DFT results

crystal & space group & case & theory & surface energy γ [J m⁻²] \\
\hline
Ni5B2 & #15 & (311)-oriented surface, spin-restricted & DFT-PBEsol & 2.67 \\